wurtzite GaN (P63mc), Pb on Ga's site, charge -1, no free-carrier scattering, 1e20 defects/cm³, averaged over directions by HSE06 (partly with r2SCAN force constants) + T-matrix and Boltzmann transport (remark: the same calculation in r2SCAN missed its lab check on dopants that give free carriers; the defect's scattering is probably a little low) → phonon heat conductivity at a temperature of 200 K 102 W/mK, phonon heat conductivity at a temperature of 400 K 63.5 W/mK, phonon heat conductivity at a temperature of 600 K 48.5 W/mK
wurtzite-type ZnS with cadmium substituted on 33.3% of the cation sites, fully relaxed, single Zn32Cd16S48 SQS by PBEsol (remark: not checked against measurements) → static dielectric tensor component ε11 = ε22 at constant strain (3 ∥ c) 9.06, static dielectric tensor component ε33 at fixed strain 9.62, ε∞ (E ⊥ c) 6.09, ε∞,∥ 6.22